With DFT-r2SCAN, we obtain for RbCa₂Cl₅(100) [#71] (4.2 Å film) an E_vac − E_VBM of 7.0 eV.
Calculations on ordered AlAs₀.₄Sb₀.₆(112̄0) [#160] (8.4 Å film) with DFT-HSE06 yield an E_vac − E_VBM of 5.4 eV.